[DFT-PBEsol] carbon at the Σ7 (0001) twist grain boundary in hexagonal close-packed ruthenium, 1 solute atom per 1.33 nm² (remark: the same calculation in r2SCAN missed its lab check): minimum segregation energy over all sites, relative to an interstitial site in bulk Ru (negative if bound) = -1.35 eV